Simulation summary

- Fe3Cr2O7F7 in P-1: PBE theoretical density 3.02 g cm⁻³, energy above the lowest-energy combination of other phases 23 meV per atom, cohesion energy 4.65 eV atom⁻¹
- KGdPd6O8 in Pm-3: r2SCAN theoretical density 8.14 g cm⁻³, energy above the lowest-energy combination of other phases -44 meV per atom, cohesion energy 4.50 eV atom⁻¹, density of states at the Fermi level 0.15 per eV per atom
- Tl2HgO2 in P-3m1: r²SCAN+rVV10 theoretical density 9.57 g cm⁻³, energy above the lowest-energy combination of other phases 36 meV per atom, cohesion energy 2.83 eV atom⁻¹
- AlOCl in Pca21: r²SCAN+D4 theoretical density 2.34 g cm⁻³, energy above the lowest-energy combination of other phases 33 meV per atom; vs lab value: AlOCl (Pmmn): density = 2.6 g/cm³ (powder, X-ray density, X-ray diffraction)
- TlLuMgS3 in P21/m: r²SCAN+rVV10 theoretical density 6.19 g cm⁻³, energy above the lowest-energy combination of other phases 40 meV per atom, cohesion energy 4.65 eV atom⁻¹
- Sc2Fe in P-1: r2SCAN theoretical density 4.07 g cm⁻³, cohesion energy 4.21 eV atom⁻¹, density of states at the Fermi level 0.647 per eV per atom
- Hg3CrSe2F6 in P-3m1: r²SCAN+rVV10 theoretical density 6.97 g cm⁻³, energy above the lowest-energy combination of other phases 60 meV per atom, cohesion energy 3.09 eV atom⁻¹
- HfMoO4(TeO3) in P21/c, no spin: r2SCAN theoretical density 5.60 g cm⁻³, cohesion energy 5.67 eV atom⁻¹
- BaVS3 in C2/c: r2SCAN theoretical density 4.07 g cm⁻³, cohesion energy 4.66 eV atom⁻¹; vs lab value: BaVS3 (hexagonal, P63/mmc): density = 4.28 g/cm³ (X-ray diffraction)
- Cs2FeCl6 in Fm-3m: r²SCAN+U theoretical density 3.30 g cm⁻³, density of states at the Fermi level 0.59 per eV per atom
- Cr5Ir2Si in Pmm2: PBE theoretical density 11.14 g cm⁻³, cohesion energy 5.14 eV atom⁻¹, density of states at the Fermi level 1.04 per eV per atom
- MnB2O4 in C2/c: r²SCAN+U+rVV10 theoretical density 3.99 g cm⁻³, energy above the lowest-energy combination of other phases 3 meV per atom
- Mg2TiO3(TeO3) in R-3: r²SCAN+rVV10 theoretical density 4.30 g cm⁻³, energy above the lowest-energy combination of other phases 28 meV per atom, cohesion energy 5.41 eV atom⁻¹
- CaAu3Al2 in P6/mmm: r2SCAN theoretical density 9.74 g cm⁻³, energy above the lowest-energy combination of other phases 78 meV per atom, cohesion energy 3.83 eV atom⁻¹, density of states at the Fermi level 0.39 per eV per atom
- monoclinic LiYO2 in P21/c: PBE theoretical density 4.02 g cm⁻³, energy above the lowest-energy combination of other phases 8 meV per atom, cohesion energy 5.94 eV atom⁻¹; vs lab value: LiYO2 (phase not stated): density = 4.12 g/cm³
- K2LiVO4 in I-4: r2SCAN theoretical density 2.77 g cm⁻³, energy above the lowest-energy combination of other phases 28 meV per atom, cohesion energy 4.84 eV atom⁻¹
- AlOBr in Pca21: r²SCAN+D4 theoretical density 3.38 g cm⁻³, energy above the lowest-energy combination of other phases 24 meV per atom
- WFe2 in Fd-3m: PBE theoretical density 13.27 g cm⁻³, energy above the lowest-energy combination of other phases 24 meV per atom, cohesion energy 6.09 eV atom⁻¹, density of states at the Fermi level 1.30 per eV per atom
- SrScO(BO3) in Pnma: r2SCAN theoretical density 3.93 g cm⁻³, energy above the lowest-energy combination of other phases 31 meV per atom, cohesion energy 6.65 eV atom⁻¹
- Mg2NiSn in F-43m: PBE theoretical density 5.25 g cm⁻³, cohesion energy 2.78 eV atom⁻¹, density of states at the Fermi level 0.42 per eV per atom
- EuCuP in I41md: r2SCAN theoretical density 7.07 g cm⁻³, energy above the lowest-energy combination of other phases 28 meV per atom, cohesion energy 4.15 eV atom⁻¹, density of states at the Fermi level 0.68 per eV per atom
- Cs2KBiCl6 in P21/c: r²SCAN+rVV10 theoretical density 3.49 g cm⁻³, energy above the lowest-energy combination of other phases 7 meV per atom, cohesion energy 3.24 eV atom⁻¹
- RhSBr5 in P-1: r²SCAN+rVV10 theoretical density 4.41 g cm⁻³, energy above the lowest-energy combination of other phases 14 meV per atom, cohesion energy 2.66 eV atom⁻¹
- Mn3HF5 in Pmn21: r²SCAN+U theoretical density 3.80 g cm⁻³, energy above the lowest-energy combination of other phases 20 meV per atom
- Ti2Ta2AlC3 MAX phase: r2SCAN theoretical density 8.63 g cm⁻³, energy above the lowest-energy combination of other phases 31 meV per atom, density of states at the Fermi level 0.53 per eV per atom
- La2Rh9Ga6 in P6/mmm: r2SCAN theoretical density 8.59 g cm⁻³, energy above the lowest-energy combination of other phases 153 meV per atom, cohesion energy 4.98 eV atom⁻¹, density of states at the Fermi level 0.48 per eV per atom
- TlReO4 in I41/amd: r2SCAN theoretical density 6.59 g cm⁻³, cohesion energy 5.08 eV atom⁻¹; vs lab value: TlReO4 (phase not stated): density = 6.89 g/cm³
- TiVF7 in Imma: r²SCAN+U theoretical density 2.92 g cm⁻³
- K7Si3C32F21 in P3: r²SCAN+rVV10 theoretical density 2.35 g cm⁻³, energy above the lowest-energy combination of other phases 122 meV per atom, cohesion energy 6.08 eV atom⁻¹
- Ti2WB2C2 in P-6m2: r²SCAN+rVV10 theoretical density 7.97 g cm⁻³, cohesion energy 7.23 eV atom⁻¹, density of states at the Fermi level 0.45 per eV per atom
- Cs2NaYBi2 in Ibam: r²SCAN+rVV10 theoretical density 5.12 g cm⁻³, energy above the lowest-energy combination of other phases -44 meV per atom, cohesion energy 2.80 eV atom⁻¹
- Hg2SO4 in P2/c: r2SCAN theoretical density 6.98 g cm⁻³, energy above the lowest-energy combination of other phases -78 meV per atom, cohesion energy 3.23 eV atom⁻¹